DFT results

compound; space group; system; experiment; functional; result
PdAl2; #225; type: rutile; -; revTPSS; relative energy of the rutile form 341 meV per atom
Sc2Ti2O7; C2/m; (20-1) surface; -; DFT-r2SCAN; surface energy 1.10 J/m²
Sr3Rh2O7; #139; -; -; r2SCAN+DMFT at 600 K, paramagnetic; "largest instantaneous local moment along one axis by DMFT 1.36 μB; paramagnet's largest lasting local moment along one axis by DMFT 0.41 μB; paramagnet's gap by DMFT 0.0 eV"
SiAs; R3m; -; SiAs (C2/m): density 3.76 g/cm³; DFT-r2SCAN; "density 3.58 g/cm³; energy above competing phases 16 meV/atom; cohesive energy 3.88 eV/atom"
SnSb2Te3; #164; -; -; r2SCAN+rVV10; energy of formation -0.15 eV per atom
Zr5Pb3O; #193; -; -; DFT-PBEsol; bulk modulus 123 GPa
CrF3; #167; double counting: fixed, bands: r2scan, kelvin: 600; -; r2SCAN+DMFT at 600 K with a fixed double counting, paramagnetic; "paramagnet's gap by DMFT 3.61 eV; paramagnet's largest lasting local moment along one axis by DMFT 2.93 μB; largest instantaneous local moment along one axis by DMFT 3.01 μB"
Lu4Hf3O12; P-1; -; -; GW (G0W0@r2SCAN); computed band gap 6.70 eV
HfTi3N; Pm-3m; -; -; DFT-r2SCAN; volume 15.1 Å³ per atom
FeTaO4; #109; -; -; r2SCAN+U; computed least direct gap 2.60 eV
ZrRhBi; F-43m; (100) surface; -; DFT-r2SCAN; surface energy 1.53 J/m²
Ca2NiOsO6; P21/c; -; -; DFT-r2SCAN; bulk modulus 160 GPa